LDA predicts that the (100) surface of Hf2TaMoSi2 in Pmn21 (3.5 Å film) has a density of states within about 0.2 eV of the Fermi energy of 0.916 states/eV per atom.
r2SCAN gives a (001)-oriented surface of NaRuPb₂O₆ in P2₁/c (slab thickness = 12.1 Å) a density of states within about 0.2 eV of the Fermi energy of 0.125 states/eV per atom, a spin polarization P close to the Fermi level of -6.20 % and a largest local spin magnetic moment μ_spin of 1.197 Bohr magnetons.
HISS predicts that the (11-20) surface of SrNi2Ge in R-3m (6.1 Å film) has a density of states within about 0.2 eV of the Fermi energy of 0.452 states/eV per atom.
N12 predicts that a two-dimensional crystal of HfTiSSe₃ in Pm (1L) has a density of states within about 0.2 eV of the Fermi energy of 0.162 states/eV per atom.
r2SCAN predicts that a slab model of the (101̄0) surface of Y₃NiIn₅ (~13 Å thick, indexed on the ordered crystal's axes, outermost In replaced by Cd) has a density of states within about 0.2 eV of the Fermi energy of 0.570 states/eV per atom.
LDA predicts that a (110)-oriented surface of PuRu in Pm3̄m (slab thickness = 9.4 Å) (remark: doubtful) has a density of states within about 0.2 eV of the Fermi energy of 2.928 states/eV per atom, a spin polarization P close to the Fermi level of 74.46 % and a largest local spin magnetic moment μ_spin of 4.753 Bohr magnetons.
HISS gives the (001) surface of ZrPdIn2 in Cmcm (10.4 Å film) a density of states within about 0.2 eV of the Fermi energy of 0.498 states/eV per atom.
r2SCAN+SOC predicts that a (110)-oriented surface of Zr₂AuB₂ in Cmmm (slab thickness = 9.1 Å) has a density of states within about 0.2 eV of the Fermi energy of 0.562 states/eV per atom.
r2SCAN predicts that the (11-20) surface of Mn2IrN in P-6m2 (4.0 Å film) (remark: doubtful: the cells may be in different spin or electronic states, so their differences needn't come from the stated change) has a density of states within about 0.2 eV of the Fermi energy of 0.530 states/eV per atom and a spin polarization P close to the Fermi level of -2.37 %.
HSE06 gives a (001)-oriented surface of Pt₂AuAg₈ in C2/m (slab thickness = 18.3 Å) a density of states within about 0.2 eV of the Fermi energy of 0.240 states/eV per atom.
r2SCAN predicts that a (101)-oriented surface of HfPdZn₄ in P4/mmm (slab thickness = 11.5 Å) has a density of states within about 0.2 eV of the Fermi energy of 0.501 states/eV per atom.
r2SCAN+D3(BJ)-ATM predicts that a (101̄0)-oriented surface of TaAs in P6₃/mmc (slab thickness = 11.6 Å) has a density of states within about 0.2 eV of the Fermi energy of 0.555 states/eV per atom.